Simulation summary

the reaction MoO2Br* → MoOBr* + O* on Mo(111) by rev-vdW-DF2 => transition-state Mo–O bond length for the bond being broken 3.49 Å, TS imaginary mode frequency with a frozen slab (absolute value) 66 cm^-1, net Bader charge of the adsorbate at the transition state -1.96 e, zero-point vibrational energy correction to the forward reaction barrier -0.02 eV